## gas-phase dissociative ionization e⁻ + GeMe2Br → GeMeBr + CH3⁺ + 2 e⁻
PBE0-D3(BJ)//ωB97X-D3(BJ) results
remark: not checked against measurements
Eth (thermochemical, 0 K): 11.76 eV

## TiSi2 (space group Fddd), C54 structure, axes b < a < c, in tension along [100], other stresses relaxed
r²SCAN results
transverse strain along [010] at 1% tensile strain: -0.1 %
transverse strain along [010] at 2.5% tensile strain: -0.2 %
transverse strain along [010] at 5% tensile strain: -0.3 %
transverse strain along [010] at 7.5% tensile strain: -0.5 %
transverse strain along [010] at 8.8% tensile strain: -0.6 %
transverse strain along [010] at 10% tensile strain: -0.7 %